rhombohedral MgCN2 (01-12)/wurtzite-stannite Cu2MgSiSe4 (110) heterostructure / r²SCAN+rVV10 with HSE06 band edges / valence offset (film less substrate) -1.55 eV / conduction offset (film less substrate) 1.36 eV
Fm-3m Al(111) on P63/mmc MgMoN2(0001) / r²SCAN+rVV10 with HSE06 band edges (remark: this method failed a lab check: a barrier's change between two metals on one substrate) / electron barrier 1.47 eV / hole barrier -0.195 eV
fcc Pt (100)/γ-Bi2MoO6 (110) stack / r²SCAN+rVV10 (remark: this method failed a lab check: work of separation) / work of separation 1.15 J/m²
γ-Bi2MoO6 (110)/cubic GaAs (100) stack, lattice match 2 / r²SCAN+rVV10 / work of separation 0.767 J/m² / shortest distance across 1.96 Å / interface dipole -0.773 eV
tetragonal Si3Ge (112) [diamond structure (110)]/rhombohedral KLaTe2 (10-14) stack / r²SCAN+rVV10 / work of separation 0.689 J/m² / shortest distance across 2.62 Å / interface dipole 1.66 eV
CuGeAs2 [I-42d] / r²SCAN / density 5.59 g/cm³ / energy above competing phases 33 meV/atom / cohesive energy 3.40 eV/atom / states at Fermi level 0.52 per eV per atom
Pnma PdSi(101) on I-42d MgGeAs2(001) / r²SCAN+rVV10 / shortest distance across 2.37 Å / interface dipole 0.319 eV
InAs/In0.8125Ga0.1875As0.5P0.5 on In0.81Al0.19As(001) / HSE06 + spin-orbit coupling / electron barrier from the first layer into the second 0.273 eV / hole barrier from the first layer into the second 0.170 eV / calculated first layer's gap 0.313 eV / calculated second layer's gap 0.757 eV
anti-PbCl2-type Cs2S (100)/hexagonal ZnO (11-20) heterostructure / r²SCAN+rVV10 with HSE06 band edges / valence offset (film less substrate) 1.77 eV / conduction offset (film less substrate) 2.47 eV
hexagonal Hf (0001)/tetragonal ZrO2 (101) stack / r²SCAN+rVV10 / shortest distance across 2.09 Å / interface dipole 1.07 eV
YOBr/Bi2Te3 vdW heterojunction / r²SCAN+rVV10 / binding energy 11.1 meV/Å² / spacing 3.68 Å / interface dipole -0.0885 eV
NaNbO3/Ca0.5Pb0.5Hf0.25Ge0.75O3 heterostructure, pseudomorphic on LaGaO3(001) / a dielectric-dependent hybrid + spin-orbit coupling / hole barrier from the first layer into the second -1.26 eV / calculated first layer's gap 3.52 eV / calculated second layer's gap 3.51 eV
In (101) deposited on TaN-terminated Ta2N (−12−11) / r²SCAN+rVV10 / work of separation 2.32 J/m² / work of adhesion (at most twice the metal's surface energy) 1.03 J/m² / contact angle 0 degrees / spacing 2.29 Å
orthorhombic Ag3PSe4 (110)/cubic C (100) stack / r²SCAN+rVV10 / shortest distance across 1.80 Å
Cd3Te2S [Cc] / r²SCAN / shear modulus 15 GPa / Young's modulus 41 GPa
MgPSe3/SnS2 vdW heterojunction / r²SCAN+rVV10 with HSE06 band edges / electron barrier from the lower sheet into the upper 1.36 eV